Simulation summary

C16H8N2 [#2], pressure: 4 GPa / DFT (LDA) / direction-averaged hole mass mh (harmonic mean) 1.879 m₀
AlB4N5 [#82], +1.5% [001] uniaxial strain / DFT (r2SCAN) / me* 0.41 m₀
Ba4SbO6 [#167] / hybrid DFT (HSE06) / density of states within about 0.4 eV of the Fermi energy 0.208 states/eV per atom / Voigt–Reuss–Hill shear modulus 31.86 GPa / Young's modulus E in the Hill approximation 82.67 GPa / c11 116.0 GPa / c12 52.55 GPa / c13 34.32 GPa
CaLaAgSSe2 [#63] / WC / E_form -1.62 eV atom⁻¹
Pt3PdSe8 [#166] / rev-vdW-DF2 / density of states within about 0.4 eV of the Fermi energy 0.214 states/eV per atom
Sc5Ge3 [#193], biaxially strained by -3% in the (0001) plane / r²SCAN+SOC / E(ε) − E(0) 29.78 meV per atom / avg. in-plane stress (+ = tension) -8.329 GPa
RhPtAl2 [P4/mmm] / hybrid DFT (HSE06) / computed band gap 0.00 eV
Cd4Ag4Bi3Sb [#107] / hybrid DFT (HSE06) / average volume per atom 24.3 Å^3/atom